First-principles data

According to r2SCAN+rVV10, cubic Sn₂Tl₂Te₃ (space group I2₁3) has a net moment of 0.0 μB/atom.
At the PBE level, monoclinic B₇O₉F₃ (space group C2) shows a density of 0.88 g/cm³, an energy above competing phases of -5 meV/atom and a cohesive energy of 6.43 eV/atom.
According to HSE06, monoclinic TiCu₃CsS₄ (space group P2₁/m) has a computed least direct gap of 2.80 eV.
According to r2SCAN+rVV10, trigonal gadolinium(II) chloride (space group P3̄m1) has a volume of 26 Å³/atom.